First-principles data

1. AlB2N3 in Cm, P = 12 GPa: r2SCAN+rVV10 longest B–X distance (X = first-shell neighbor) 1.469 Å, volume change -5.854 %